Within transition-state theory on optB88-vdW//r²SCAN+rVV10, the reaction N-H* + HfCp(NMe2)3 → N-Hf(C5H5)(NMe2)2* + HNMe2 (HfCp(NMe2)3 = (cyclopentadienyl)tris(dimethylamido)hafnium) at a full inhibitor layer of benzotriazole (bound by benzotriazole + NH2* → C6H4N3* + NH3; 3.4 per nm²) on amorphous Si3N4 surface with 4.3 NH2 nm⁻² and 4.3 NH nm⁻² (supercell area 1.16 nm², p_gas = 10 Pa) (remark: not checked against measurements; from a constrained structure, not a true saddle; its edge-sharing tetrahedra may be unusually reactive; one patch of a glass that a learned potential made; the slab has a lower form; with estimated vibrations) is found to have a log10 of the rate constant of the reaction from the adsorbed state in s⁻¹ (250 °C) of -42.5.

The reaction O-H* + MoOCl4 → O-MoOCl3* + HCl at a full inhibitor layer of butylphosphonic acid (bound by BuPO3H2 + OH* → PC4H10O3* + H2O; 5.4 per nm²), less one molecule per cell, on non-crystalline Al2O3 with 7.2 surface OH groups per square nanometer (supercell area 1.11 nm², p_gas = 10 Pa) was studied in transition-state theory on rev-vdW-DF2//r²SCAN+rVV10 (remark: not checked against measurements; from a constrained structure, not a true saddle; one patch of a glass that a learned potential made; the reference layer relaxed to a lower form; the slab has a lower form; the true top may be higher; with estimated vibrations), where its log10 of the rate constant of the reaction from the adsorbed state in s⁻¹ (400 °C) equals -2.0.

The reaction O-H* + MoO2Cl2 → O-MoO2Cl* + HCl at a full inhibitor layer of butylphosphonic acid (bound by BuPO3H2 + OH* → PC4H10O3* + H2O; 3.3 per nm²) on non-crystalline HfO2 with 6.7 surface OH groups per square nanometer (supercell area 1.19 nm², p_gas = 10 Pa) was studied in transition-state theory on ωB97M-V//r²SCAN+rVV10 (remark: not checked against measurements; one patch of a glass that a learned potential made; with estimated vibrations), where its log10 of the rate constant of the reaction from the adsorbed state in s⁻¹ (400 °C) equals 7.0.

Within transition-state theory on optB88-vdW//r²SCAN+rVV10, the reaction CoCp(CO)2 → C7H4CoO2* + H* (by C-H scission; CoCp(CO)2 = dicarbonyl(cyclopentadienyl)cobalt) on clean (110) surface of tungsten (supercell area 1.13 nm², p_gas = 10 Pa) (remark: r2SCAN+rVV10 missed its lab check on sticking probabilities; the adsorbed molecule has a nearly broken bond; with estimated vibrations) is found to have a log10 of the rate constant of the reaction from the adsorbed state in s⁻¹ (250 °C) of 3.6.

The reaction [C4H7O2]* + MoO2Cl2 → Cl* + [C4H7O2]MoO2Cl at a full inhibitor layer of butanoic acid (bound by nPrCOOH + OH* → C4H7O2* + H2O; 3.4 per nm²), less one molecule per cell, on non-crystalline SiO2 with 4.1 surface OH groups per square nanometer (supercell area 1.45 nm², p_gas = 10 Pa) was studied in transition-state theory on rev-vdW-DF2//r²SCAN+rVV10 (remark: not checked against measurements; from a constrained structure, not a true saddle; one patch of a glass that a learned potential made; the slab has a lower form; with estimated vibrations), where its log10 of the rate constant of the reaction from the adsorbed state in s⁻¹ (400 °C) equals 1.9.

The reaction HfCp(NMe2)3 → C11H22HfN3* + H* (by C-H scission; HfCp(NMe2)3 = (cyclopentadienyl)tris(dimethylamido)hafnium) at a full inhibitor layer of butylamine (bound by BuNH2 → C4H10N* + ½ H2; 6.1 per nm²) on clean (111) surface of copper (supercell area 1.48 nm², p_gas = 10 Pa) was studied in transition-state theory on optB88-vdW//r²SCAN+rVV10 (remark: not checked against measurements; a surface atom is drawn up, over an unknown barrier; from a constrained structure, not a true saddle; with estimated vibrations), where its log10 of the rate constant of the reaction from the adsorbed state in s⁻¹ (250 °C) equals -25.2.

Within transition-state theory on rev-vdW-DF2//r²SCAN+rVV10, the reaction Ru(EtCp)(NC4H4) → Ru(EtCp)* + NC4H4* (Ru(EtCp)(NC4H4) = (ethylcyclopentadienyl)(pyrrolyl)ruthenium) at a full inhibitor layer of acetic acid (bound by AcOH → C2H3O2* + ½ H2; 7.6 per nm²) on clean (0001) surface of ruthenium (supercell area 1.57 nm², p_gas = 10 Pa) (remark: not checked against measurements; a structure isn't fully relaxed; a surface atom is drawn up, over an unknown barrier; from a constrained structure, not a true saddle; its electronic state is in doubt; the inhibitors move aside, over an unknown barrier; with estimated vibrations) is found to have a log10 of the rate constant of the reaction from the adsorbed state in s⁻¹ (250 °C) of -64.5.

Within transition-state theory on rev-vdW-DF2//r²SCAN+rVV10, the reaction [C4H7O]* + Mo(PhEt)2 → [C4H7O]Mo(PhEt)* + PhEt (Mo(PhEt)2 = bis(ethylbenzene)molybdenum) at a full inhibitor layer of butanal (bound by butanal → C4H7O* + ½ H2; 5.9 per nm²), less one molecule per cell, on clean (110) surface of molybdenum (supercell area 1.54 nm², p_gas = 10 Pa) (remark: not checked against measurements; from a constrained structure, not a true saddle; the true top may be higher; with estimated vibrations) is found to have a log10 of the rate constant of the reaction from the adsorbed state in s⁻¹ (250 °C) of -17.7.